Simulation summary

At the r²SCAN level, K2Na2CuPdS4 in Cm, #8 shows an E_form of -0.95 eV atom⁻¹.
According to r²SCAN, a sheet of Cu2CrSe4 in I-42m (3 layers) has a CBM depth below vacuum of 4.88 eV.
According to LDA, a neutral Pt interstitial in Y2Pt4CuGe3 in P-4m2 (30-atom cell, from the pure elements) (remark: doubtful: it includes the strain energy of another functional's geometry) has a ΔEf of 0.44 eV.
According to GGA-PBEsol, B substituting for C (4-fold site) in Al6C3N2 in R-3m (1 in 12) (remark: doubtful: it includes the strain energy of another functional's geometry) has a substitution energy of 2.10 eV.
At the r²SCAN+rVV10 level, Se(O) (site 4 of 6) in zirconium tungstate in Pmn21, #31 (substituted fraction x = 1/32) (remark: doubtful: it includes the strain energy of another functional's geometry) shows a substitution energy of 2.90 eV.
At the HSEsol level, the (100) surface of Pd5Sn in C2/m (16.5 Å film) shows a vacuum work function of 4.66 eV.
At the HSE level, U2SiGeO8 in I-4 shows a theoretical maximum bandgap in the neighbourhood of the Fermi energy of 1.745 eV, a theoretical energy gap between occupied and unoccupied states of 1.145 eV and a maximum site-projected spin moment of 1.985 Bohr magnetons.
At the PET-OMAD-S (machine-learned potential) level, Zr5In3 in Fmmm, #69 (remark: doubtful: it relaxed to a cell whose proportions differ from the given one's by over 8%) shows a lowest q = 0 optical phonon frequency ν_opt (minus sign if imaginary) of 75.81 1/cm.
According to r²SCAN, As(Si) (site 2 of 2) in TiRu5Si4 in P4/mmm, #123 (substituted fraction x = 1/16) has a density of states N(E) averaged over approximately EF ± 0.4 eV of 0.249 states/eV per atom.
At the HISS level, a Mg4NiO5(100) slab in C2/m, #12 (8.6 Å thick) shows a maximum site-projected spin moment of 1.707 Bohr magnetons.
At the HSE level, a LaIrNi2(11-20) slab in R3m, #160 (4.2 Å thick) (remark: doubtful: it includes the strain energy of another functional's geometry) shows a surface energy γ of 1.68 J/m^2.
According to vdW-DF-cx, Ag substituting for Rh in RhAl5 in I4/mcm (25% Ag) has a density of states N(E) averaged over approximately EF ± 0.4 eV of 0.302 states/eV per atom.
According to r²SCAN+rVV10, Pb(Pt) in isoferroplatinum (FePt3) (substituted fraction x = 1/24) (remark: not the ground state) has a density of states N(E) averaged over approximately EF ± 0.4 eV of 0.766 states/eV per atom, a spin polarization around the Fermi energy of -41.99 %, a net spin magnetic moment per cell of 37.88 Bohr magnetons and a maximum site-projected spin moment of 3.614 Bohr magnetons.
At the vdW-DF-C09 level, a MgTl2Cl4(001) slab in C2/m, #12 (15.1 Å thick) (remark: doubtful: it includes the strain energy of another functional's geometry) shows a surface energy γ of 0.26 J/m^2.
At the r²SCAN+rVV10 level, Ir(Pd) in Mg2PdO4 in Cmmm, #65 (substituted fraction x = 1/4) shows a net spin magnetic moment per cell of 1 Bohr magnetons and a maximum site-projected spin moment of 0.571 Bohr magnetons.
According to r²SCAN, the (010) surface of BaLaCuS3 in P21/m (6.1 Å film) has a mean nearest-neighbor separation of 2.549 Å, a film thickness t from the outermost nuclear positions of 4.736 Å and a minimum interatomic distance of 2.228 Å.
According to GGA-PBEsol, LaYAg2 in P4/mmm, #123 has an average volume per atom of 24.6 A^3/atom.
According to GGA-PBEsol, neutral V(Zr) (site 2 of 2) in Zr3Pd12In in P4/mmm, #123 (supercell of 32 atoms) has a density of states N(E) averaged over approximately EF ± 0.4 eV of 0.563 states/eV per atom.
At the LDA+U level, a NaCoNi2O6(100) slab in C2/m, #12 (9.3 Å thick) shows a CBM depth below vacuum of 6.53 eV.
At the GGA-PBEsol level, neutral Ge(Si) (site 3 of 4) in ordered Si0.5Ge0.125Sn0.375 in P3m1, #156 (supercell of 32 atoms) shows a density of states N(E) averaged over approximately EF ± 0.4 eV of 0.061 states/eV per atom.
According to HSE, ordered ZnSe0.5S0.5 in R3m, #160 has a lattice parameter a of 3.929 Å, a lattice parameter c of 19.27 Å, a density of 4.673 g/cm^3, a mean nearest-neighbor separation of 2.377 Å and an average bond length from S to its 4 closest atoms of 2.373 Å.
According to MACE-MPA-0 (machine-learned potential), Mo2N3 in Cm has a GH of 91.44 GPa, a Young's modulus (Voigt–Reuss–Hill average) of 235.4 GPa, a Poisson's ratio (Voigt–Reuss–Hill average) of 0.287, an aggregate compressional wave velocity VP of 6.629 km s⁻¹, a shear sound speed (polycrystalline) of 3.623 km s⁻¹ and a θD from elastic constants of 538.4 K.
At the SevenNet-0 (machine-learned potential) level, Nb10PtAu in P-1, #2 shows a GH of 13.54 GPa, a Young's modulus (Voigt–Reuss–Hill average) of 39.63 GPa, an ω_max(Γ) of the simulation cell of 172.6 1/cm, a ΔE_mix vs. C2/m Nb5Pt and C2/m Nb5Au of 2.487 meV per atom, a Poisson's ratio (Voigt–Reuss–Hill average) of 0.464 and an aggregate compressional wave velocity VP of 4.447 km s⁻¹.
At the PBEsol+DMFT level, neutral H(i) in MgMnBi2S4Cl2 in C2/m, #12 (supercell of 30 atoms) (remark: not the ground state) shows a maximum long-time d-shell magnetic moment in the paramagnetic phase of 4.799 Bohr magnetons and a largest instantaneous d-electron local moment of 4.820 Bohr magnetons.